Calculated properties

With r2SCAN on r2SCAN+rVV10 geometries, we obtain for an antipolar Pbca ZrO2 (211) slab in vacuum (5 cation layers) (orientation given for a 10.1 × 5.3 × 5.1 Å bulk cell, each surface carrying 4 adsorbed H2O per 91 Å²) (remark: the same calculation in r2SCAN+rVV10 missed its lab check) a surface energy (mean of both faces, relative to the crystal and free H2O at 0 K) of 0.30 J m-2 and a mean H2O uptake energy per molecule, relative to the adsorbate-free film (negative if downhill) of -1.334 eV.